First-principles data

Formula  Symmetry  Case  Functional  Remark  Result
Ti4NiAl7  Immm  -  DFT-PBEsol  without LO-TO splitting  highest phonon wavenumber at q = 0 (without LO–TO splitting) 358 cm⁻¹
In2Ga5PAs6  Cm  Ge substituting for As (site 1 of 6), 1 in 18  r2SCAN+rVV10  doubtful  ΔE_sub 1.28 eV
La2Zn2Al3  P21/m  neutral Al vacancy (9-fold site), 28-atom cell, from the pure elements  DFT-HSE06  doubtful: it includes the strain energy of another functional's geometry  defect formation enthalpy ΔHf 1.67 eV
SnGe3  I-42d  Ga substituting for Sn, 1 in 8  DFT-r2SCAN  -  ΔE_sub -0.02 eV
Ta5W4Al  P4/mmm  -  DFT-PBEsol  -  lowest optical phonon frequency at Γ (imaginary shown as negative) 48.69 cm⁻¹
CuAg3Sn2S4Se2  P1  -  DFT-r2SCAN  doubtful: the gap is so narrow that the bands may be inverted  mh* (harmonic average over directions) 0.170 m₀
ZnV2O4  I41/amd  Pb substituting for Zn, 1 in 4  DFT-r2SCAN  not the ground state  spin polarisation of the electronic states near the Fermi level 99.99 %; net spin magnetisation per cell 16 μB; largest atomic spin magnetic moment 1.701 μB
BaCo2B2  I4/mmm  neutral C in an interstitial position, 25-atom cell, from the pure elements  DFT-HSE06  doubtful: it includes the strain energy of another functional's geometry  defect formation enthalpy ΔHf 1.39 eV
Ca5Cu2Cd  Fmmm  Sr substituting for Ca (9-fold site), 1 in 20  DFT-HSE06  doubtful: it includes the strain energy of another functional's geometry  ΔE_sub 0.13 eV
CaSnN2  R-3m  -  PET-OMAD-S (machine-learned potential)  -  elastic stiffness coefficient c44 83.48 GPa; Poisson's ratio (Voigt–Reuss–Hill average) 0.241; speed of sound (longitudinal, polycrystalline) 6.744 km s⁻¹; aggregate shear-wave velocity VS 3.941 km s⁻¹; θD from elastic constants 554.7 K
La4H3FCl8  Imm2  -  SevenNet-0+D3(BJ) (machine-learned potential)  doubtful: it relaxed to a cell whose proportions differ from the given one's by over 8%  bulk modulus B0 45 GPa
PtNi4(110)  I4/m  8.0 Å film  HISS  -  theoretical energy gap 0.00 eV